Computed values

| Formula | Space group | Theory | Remark | Theoretical band-gap energy [eV] |
|---|---|---|---|---|
| TiPdPb | F-43m | HSE06 hybrid DFT | - | 0.6 |
| (NO)(PF6) | I2_13 | HSE06 hybrid DFT | - | 4.8 |
| HfZnGa2 | I4/mmm | DFT (PBEsol) | - | 0.0 |
| LaNdAl2O6 | R32 | DD-r²SCANH | 4f levels left out | 6.5 |
| Ag3SnGe3SiP6 | I222 | HSE06 hybrid DFT | - | 1.0 |
| LuBiO3 | R-3 | HSE06 hybrid DFT | - | 3.9 |
| AlTa7O19 | C2/m | HSE06 hybrid DFT | - | 4.2 |
| KNaCu6S4 | R-3m | DD-r²SCANH with spin-orbit coupling | - | 2.2 |
| (OF2)(PF5) | C2/m | HSE06 hybrid DFT | - | 6.1 |
| Ba3W2O9 | R-3c | HSE06 hybrid DFT | - | 5.0 |
| SrBeI4 | I4_1/amd | HSE06 hybrid DFT | - | 4.7 |
| PtSn3Se4S4 | P-3m1 | r²SCAN+rVV10 | - | 0.7 |